r²SCAN gives a +2 charged peroxide defect (self-trapped holes) in amorphous indium gallium zinc oxide (In:Ga:Zn = 2:3:1) (charge +2, as a peroxide ion, with O bonded to Ga at 1.92 Å, Ga at 2.01 Å, and O bonded to Ga at 1.92 Å, Zn at 2.15 Å) (remark: a learned potential made the glass; the holes would rather be in the valence band) a O-O bond length of 1.489 Å, a highest harmonic wavenumber of the defect's atoms, with the host held of 848 cm-1 and a mean Bader charge of that O of -0.71 e.
r²SCAN predicts that an interstitial O2 molecule in amorphous In-Ga-Zn oxide (In:Ga:Zn = 2:1:1) (charge -1, as a superoxide ion, with O bonded to In at 2.36 Å, and O bonded to Zn at 2.19 Å, In at 2.42 Å) (remark: a learned potential made the glass) has a O-O bond length of 1.328 Å, a highest harmonic wavenumber of the defect's atoms, with the host held of 1136 cm-1 and a mean Bader charge of that O of -0.39 e.
r²SCAN gives an interstitial O<sub>2</sub> molecule in amorphous In-Ga-Zn oxide (In:Ga:Zn = 3:2:1) (charge -1, as a superoxide ion, with O bonded to Ga at 2.07 Å, In at 2.37 Å, and O bonded to In at 2.53 Å) (remark: a learned potential made the glass) a O-O bond length of 1.326 Å, a highest harmonic wavenumber of the defect's atoms, with the host held of 1152 cm-1 and a mean Bader charge of that O of -0.40 e.
r²SCAN gives interstitial O in amorphous In-Ga-Zn oxide (In:Ga:Zn = 4:1:1) (charge 0, as a peroxide ion, with O bonded to Zn at 2.01 Å, In at 2.21 Å, In at 2.65 Å, and O bonded to In at 2.20 Å, In at 2.26 Å) (remark: a learned potential made the glass) a O-O bond length of 1.478 Å, a highest harmonic wavenumber of the defect's atoms, with the host held of 864 cm-1 and a mean Bader charge of that O of -0.70 e.